{"formula": "Sr-Mg-In compound Sr2Mg5In3", "sg": "P-4m2", "case": "neutral vacancy on the magnesium sublattice (site 4 of 4), periodic cell with 30 atoms", "xc": "r2SCAN meta-GGA", "density of states within about 0.4 eV of the Fermi level [states/eV per atom]": 0.469}
{"formula": "hafnium molybdenum oxide (HfMo2O8)", "sg": "P-3m1", "case": "nanosheet, 2L", "xc": "r2SCAN+rVV10", "cleavage energy [J/m2]": 0.5}
{"formula": "Cs2TeCl4Br2", "sg": "I4/mmm", "case": "(100) face, 11.3 Å thick layer", "xc": "N12-SX", "calculated smallest direct gap [eV]": 3.371}
{"formula": "LaScAl2", "sg": "Fm-3m", "case": "neutral Sc vacancy, 32-atom cell", "xc": "r2SCAN meta-GGA", "density of states within about 0.4 eV of the Fermi level [states/eV per atom]": 0.485}
{"formula": "indium gallium aluminum oxide (InGaAl2O6)", "sg": "C2/c", "case": "(001) face, 7.8 Å thick layer", "xc": "SevenNet-l3i5+D3(BJ) (machine-learned potential)", "surface energy [J/m2]": 1.5}
{"formula": "tin telluride (Sn2Te3)", "sg": "C2/m", "xc": "OFR2", "density of states within about 0.4 eV of the Fermi level [states/eV per atom]": 0.500}
{"formula": "hafnium niobium vanadium nitride (HfNb3V2N6)", "sg": "P3m1", "case": "zirconium at the hafnium position, substituted fraction x = 1/4", "xc": "DFT (PBEsol)", "substitution energy [eV]": 0.0}
{"formula": "La2CuZn4Al3", "sg": "P-4m2", "xc": "DFT (PBEsol)", "elastic constant C33 [GPa]": 117.3, "elastic constant C44 [GPa]": 49.51, "Poisson's ratio (Hill average)": 0.281}